Task: estimate the r2SCAN with spin–orbit coupling result for CoNi₇Cu₄ [P3̄m1, no. 164].
Answer: spin contribution to the magnetization 0.55 T

Task: estimate the r2SCAN with spin–orbit coupling result for MgTaFe4 [F-43m].
Answer: spin contribution to the magnetization 1.05 T

Task: estimate the r2SCAN with spin–orbit coupling result for Y2Co5Ga2 [R-3m].
Answer: spin contribution to the magnetization 0.23 T

Q: What does r2SCAN with spin–orbit coupling give for Fe₂NiPd [I4/mmm, no. 139]?
A: The spin contribution to the magnetization is 1.64 T.

Q: What does r2SCAN with spin–orbit coupling give for CuMgCr₄Se₈ [F4̄3m, no. 216]?
A: The spin contribution to the magnetization is 0.44 T.

Q: What does r2SCAN with spin–orbit coupling give for CrMn3Rh12 [P4/mmm]?
A: The spin contribution to the magnetization is 0.13 T.

Q: What does r2SCAN with spin–orbit coupling give for FeRhIrAl [F4̄3m, no. 216]?
A: The spin contribution to the magnetization is 1.01 T.

Q: What does r2SCAN with spin–orbit coupling give for PdTaF₆ [I4/mmm, no. 139]?
A: The spin contribution to the magnetization is 0.07 T.